Formula, Case, Theory, Remark, Isotropic ¹H hyperfine coupling [MHz], Principal ¹H hyperfine value (smallest in size) [MHz], Principal ¹H hyperfine value (middle in size) [MHz], Principal ¹H hyperfine value (largest in size) [MHz]
amorphous InGaZnO4, "H atom (neighbours Zn at 1.70 Å (which has 3 O), Zn at 1.73 Å (3 O); nearest O at 2.63 and 2.65 Å) with the most spin in its sphere at interstitial H (charge 0; as H on metal; nearest metals Zn at 1.7 Å, Zn at 1.7 Å, Ga at 3.1 Å, Ga at 3.2 Å and Zn at 3.4 Å)", HSE06 on r2SCAN geometries, a learned potential made the glass; the structure isn't a minimum in HSE06; this form is never the stable one in HSE06, 597, 595, 597, 598